DD-PBE0 on HSE06 geometries gives a complex of a boron atom occupying a silicon lattice site and a boron atom occupying a silicon lattice site in 3C-SiC (3C stacking, Q = -1 e, electron spin 1/2, symmetry ≈ Cs) a net spin on all the B atoms of 0.05 electrons, a net spin on all the C atoms of 0.88 electrons and a net spin on all the Si atoms of 0.07 electrons.
r2SCAN meta-GGA gives a complex of a carbon atom occupying a sulfur lattice site and a carbon atom occupying a sulfur lattice site in molybdenite (MoS2) in P6_3/mmc (2H polytype, at the measured lattice, charge 0, D3h symmetry, local vibrational mode: the 3rd highest of 5, shared by the defect's C and C, 2-fold degenerate) an isotope shift of the harmonic wavenumber (¹³C in place of ¹²C at both of the defect's C) of -24.3 cm-1.
HSE06 ΔSCF predicts that an O atom (bonded to 2 Si at 1.64 to 1.65 Å with an angle of 153°; 2.5 Å from the defect's centre; 4.4 Å into the amorphous Si4O5N2 from the other interface) at a Si dangling bond (backed by two N and one O) with added OH (charge 0; 4.2 Å into the amorphous Si4O5N2 from the interface) in a stack of Si4O5N2 on (001) silicon (remark: atoms' shifts narrowly missed their lab check; one small model of the interface) has a core-level O 1s binding-energy shift (relative to the mean line inside the amorphous Si4O5N2 without the defect) of 0.35 eV.
HSE06 hybrid DFT predicts that the oxygen vacancy near the interface between Al2O3 and In-terminated InP(001) (5.8 Å into the amorphous Al2O3 from interface 1, the upper cation-terminated (001) face of InP against Al2O3, at a site bonded to 3 Al) (remark: one site in one model; a nearby site is lower; a lower state of another sort isn't counted; not converged with the cell's size; a lower structure may be missing; this method missed its lab check) has an effective correlation energy U (charge +1) of -0.58 eV.